Computed values

According to GGA-PBE, tetragonal Li3Mn2Zn3 (No. 99) has an energy of formation of 0.1 eV per atom.
At the GGA-PBE level, tetragonal Ba2F2GaO4Sc (No. 139) shows a volume of 14 Å³ per atom.
According to GGA-PBE, ReMoO5 (Cc) (-1% biaxial strain in the (100) plane) has a theoretical band gap of 0.0 eV.
At the HSE06@PBE level, TeSe5 (C2) (+2.4% biaxial strain in the (001) plane) shows a theoretical smallest direct gap of 0.947 eV.